{"formula": "O-site Cl dopant in low-density a-InGaZnO₄ (5.24 g/cc)", "case": "charge -1, as a chloride ion, with two electrons trapped near it, with Cl bonded to Ga at 2.29 Å, In at 2.69 Å, In at 2.90 Å", "xc": "r²SCAN", "remark": "a learned potential made the glass; in a larger cell the conduction band may take its electrons", "highest harmonic wavenumber of the defect's atoms, with the host held [cm-1]": 273, "Bader charge of that Cl [e]": -0.67}
{"formula": "amorphous SiO2 with 4.1 OH per nm², carrying the product of O-H* + Mo(C6H6)2 → O-Mo(C6H6)(C6H6·H)*", "case": "reaction Mo(C6H6)(C6H6·H)* + H2 → MoH(C6H6)* + C6H6·H2, 1.45 nm² cell", "xc": "ωB97M-V//r²SCAN+rVV10", "remark": "not checked against measurements; a lower path may exist; one patch of a glass that a learned potential made; the precursor's own reaction is doubtful; the saddle covers only part of the step; the slab has a lower form", "activation barrier (from the adsorbed state) [eV]": 1.00, "transition-state energy (relative to the separated reactants) [eV]": 0.89}